Computed values

Within r²SCAN, Y2Sc (R3m) is found to have a ρ × λ (worst axis) of 66.0 ×10⁻¹⁶ Ω m² and a transport spin polarization P_t of -9 %.